Crystal; Symmetry; System; Functional; Remark; Surface energy [J/m2]
RbMgAgTe2; I-4m2; (100) surface, 9.0 Å film; DFT (LDA); doubtful: it includes the strain energy of another functional's geometry; 0.41
TiIn2; Cmmm; (010) surface, 13.1 Å film; HSEsol+SOC; doubtful: it includes the strain energy of another functional's geometry; 1.22
CoNi2Sr(11-20) slab; R-3m; thickness t = 6.0 Å; DFT (PBEsol); -; 1.53
NPtV3(100) slab; C2/m; thickness t = 8.8 Å; DFT (PBEsol); -; 2.76
CoCu2Zr(100) slab; I4/mmm; thickness t = 5.4 Å; MS0; doubtful: it includes the strain energy of another functional's geometry; 1.71
AgAu3Zn4(11-20) slab; R-3m; thickness t = 11.0 Å; DFT (r2SCAN); -; 0.92
Ba3LaO4(100) slab; I4/mmm; thickness t = 8.0 Å; r2SCAN+D4; -; 0.52
As2CoO6(10-11) slab; P-31m; thickness t = 6.1 Å; r2SCAN+rVV10; "not the ground state; doubtful: it includes the strain energy of another functional's geometry"; 1.26
AlNbO4; P2/c; (001) surface, 7.3 Å film; DFT (PBEsol); -; 1.53
NbPd2(100) slab; I4/mmm; thickness t = 6.7 Å; mBEEF; doubtful: it includes the strain energy of another functional's geometry; 2.35
AuInY(10-10) slab; P-62m; thickness t = 19.8 Å; hybrid DFT (HSE06); doubtful: it includes the strain energy of another functional's geometry; 1.38
K2RuBr6; C2/m; (110) surface, 11.7 Å film; DFT (r2SCAN); -; 0.08
CaAuBiSe3; P21/m; (001) surface, 9.5 Å film; DFT (r2SCAN); doubtful: it includes the strain energy of another functional's geometry; 0.28
Mo2RuNi; I4/mmm; (100) surface, 3.8 Å film; DFT (LDA); doubtful: it includes the strain energy of another functional's geometry; 3.26
VO2 (vanadium dioxide); I4/m; (101) surface, thickness t = 8.1 Å; DFT (r2SCAN); -; 0.77
Ga3Y4Zn(100) slab; Imm2; thickness t = 4.0 Å; r2SCAN+rVV10; -; 1.40
Rb2KCoH6; Fm-3m; (110) surface, 8.8 Å film; DFT (r2SCAN); -; 0.47
Pt3Ti2(001) slab; Cmcm; thickness t = 9.2 Å; DFT (PBEsol); -; 1.78
NbMoPd4; Pmmm; (110) surface, 9.0 Å film; DFT (PBEsol); -; 2.13
Ga3Sr2Zn6(10-10) slab; P-62m; thickness t = 13.3 Å; MACE-MPA-0 (machine-learned potential); -; 0.63
AsNbOY(100) slab; P4/nmm; thickness t = 7.9 Å; DFT (PBEsol); -; 1.66
Ti3GaN; P4/mbm; (100) surface, 5.7 Å film; hybrid DFT (HSE06); doubtful: it includes the strain energy of another functional's geometry; 2.26
GaNbO4 (gallium niobate); I41md; (110) surface, thickness t = 9.3 Å; DFT (PBEsol); -; 0.85
Co3FeSc4(100) slab; I4/mmm; thickness t = 6.5 Å; PET-OMat-S (machine-learned potential); -; 1.60
AgBaGaGe2(100) slab; I-4m2; thickness t = 9.2 Å; TM; doubtful: it includes the strain energy of another functional's geometry; 0.82
CdHgZnSe3; Cm; (010) surface, 6.3 Å film; PET-OMat-S (machine-learned potential); -; 0.24
AlRu3Sc2(100) slab; Cmmm; thickness t = 6.5 Å; r2SCAN+SOC; doubtful: it includes the strain energy of another functional's geometry; 2.19
FeIr2(100) slab; C2/m; thickness t = 9.3 Å; MACE-MPA-0 (machine-learned potential); not the ground state; 2.85
W4Ir5Zn; P4/mmm; (101) surface, 11.0 Å film; DFT (PBEsol); -; 3.49
MoSi2-type PdTi2(101) slab; I4/mmm; thickness t = 14.7 Å; hybrid DFT (HSE06); doubtful: it includes the strain energy of another functional's geometry; 2.24
indium(III) antimonide-IV(110) slab; Cmcm; thickness t = 13.0 Å; hybrid DFT (HSE06); doubtful: it includes the strain energy of another functional's geometry; 0.58
CdMgSSe(110) slab; P4/mmm; thickness t = 13.6 Å; r2SCAN+SOC; doubtful: it includes the strain energy of another functional's geometry; 0.30